When ordered Sn₀.₅Si₀.₅O₂ in Cmmm (shear strain of +6.75% between the [100] and [010] directions) is calculated with rigid-ion Morse (force field) (remark: without LO-TO splitting), the top zone-centre optical mode is 939 cm⁻¹.